{"compound": "the reaction Mo(PhEt)2* + O* → Mo(PhEt)* + cyclo[C(CH2CH3)(O)CHCHCHCHCH]* on Mo(110)", "system": "PhEt: ethylbenzene", "method": "rev-vdW-DF2", "remark": "this method puts whole depositions too far uphill", "reaction energy at infinite separation of the adsorbed species [eV]": -1.53}
{"compound": "the reaction cyclo[C(CHC)CHCHCHCHCH]* → cyclo[C(CHC)CHCCHCHCH]* + H* on Ru(0001)", "method": "RPBE//rev-vdW-DF2", "remark": "not checked against measurements", "reaction energy at infinite separation of the adsorbed species [eV]": 0.37}
{"compound": "non-crystalline SiO2 with 4.1 surface OH groups per square nanometer", "system": "reaction O-H* + Ru(PhEt)(Et-chd) → O-Ru(PhEt)(Et-chd·H)* (Ru(PhEt)(Et-chd) = (1-ethyl-1,4-cyclohexadiene)(ethylbenzene)ruthenium) at a full inhibitor layer of acetic acid (bound by AcOH + OH* → C2H3O2* + H2O; 3.4 per nm²), A = 1.45 nm² per cell", "method": "rev-vdW-DF2//r2SCAN+rVV10", "remark": "not checked against measurements; a spectator ligand has slipped on or left its metal; one patch of a glass that a learned potential made; the slab has a lower form", "E(adsorbed products) − E(separated reactants) [eV]": 1.37}
{"compound": "H-transfer step from adsorbed CCHCH2CCCH2CH2CHO to the Ir(211) surface, CCHCH2CCCH2CH2CHO* → CCHCH2CCCH2CH2CO* + H*", "method": "r2SCAN+rVV10//rev-vdW-DF2", "remark": "not checked against measurements", "reaction energy at infinite separation of the adsorbed species [eV]": -0.63}
{"compound": "the reaction Ta(CH3O)2(NH)* → Ta(CH3O)2* + NH* on N-terminated ε-TaN(10-11)", "method": "RPBE//rev-vdW-DF2", "remark": "this method puts whole depositions too far uphill", "reaction energy at infinite separation of the adsorbed species [eV]": 0.31}
{"compound": "H-transfer step from adsorbed CH3N(CH2)CH2O to the Cu(111) surface, CH3N(CH2)CH2O* → CH3N(CH2)CHO* + H*", "method": "optB88-vdW//rev-vdW-DF2", "remark": "not checked against measurements", "reaction energy at infinite separation of the adsorbed species [eV]": -0.15}
{"compound": "bare W(110)", "system": "reaction [S]* + MoCl5 → Cl* + [S]MoCl4* at a full inhibitor layer of benzenethiol (bound by PhSH → C6H5* + S* + ½ H2; 2.0 per nm²), 1.48 nm² cell", "method": "rev-vdW-DF2//r2SCAN+rVV10", "remark": "not checked against measurements", "E(adsorbed products) − E(separated reactants) [eV]": -1.88, "E(separated products) − E(separated reactants) [eV]": 0.98}
{"compound": "H-transfer step from adsorbed CH3CHCHC to the Rh(211) surface, CH3CHCHC* → CH2CHCHC* + H*", "method": "rev-vdW-DF2", "remark": "not checked against measurements", "reaction energy at infinite separation of the adsorbed species [eV]": -0.40}
{"compound": "the reaction CH2NCH2* → CH2NCH* + H* on Ni-terminated δ-Ni2Si(100) (axes b < a < c)", "method": "r2SCAN+rVV10//rev-vdW-DF2", "remark": "not checked against measurements", "reaction energy at infinite separation of the adsorbed species [eV]": 0.42}
{"compound": "elementary step Ti(CH3)(NH3)Cl3* → Ti(NH3)Cl3* + CH3* on TiN(100) with mixed N/Ti termination", "method": "RPBE//rev-vdW-DF2", "remark": "this method puts whole depositions too far uphill", "reaction energy at infinite separation of the adsorbed species [eV]": 0.61}